Calculated properties

HSE12 run on CsAuF6 (cesium hexafluoroaurate) (space group No. 166), (11-20) surface plane, 12.1 Å film (remark: doubtful: it includes the strain energy of another functional's geometry) finished: surface energy per unit area = 0.07 J m⁻²
r2SCAN+D3(BJ) run on CaCu4Zn4 (space group I4/m), (101) surface, 15.1 Å film finished: surface energy per unit area = 1.56 J m⁻²
r2SCAN meta-GGA run on CeS2 (cerium disulfide) (space group No. 129), (100) surface plane, 16.0 Å film finished: surface energy per unit area = 0.28 J m⁻²
PBEsol+D3 run on NaAlSe2(110) surface (space group No. 122), 11.7 Å film (remark: doubtful: it includes the strain energy of another functional's geometry) finished: surface energy per unit area = 0.65 J m⁻²
SevenNet-0 (machine-learned potential) run on GdNiAl (space group P-62m), (10-10) surface, 11.8 Å film finished: surface energy per unit area = 1.14 J m⁻²
r2SCAN+D3(BJ)-ATM run on AlB2N2P(100) surface (space group No. 119), 7.4 Å film finished: surface energy per unit area = 1.73 J m⁻²
DFT (PBEsol) run on La2AgCu(110) surface (space group No. 26), 3.7 Å film finished: surface energy per unit area = 1.16 J m⁻²
DFT (PBEsol) run on Li2ZnSi(0001) surface (space group No. 194), 12.2 Å film finished: surface energy per unit area = 0.44 J m⁻²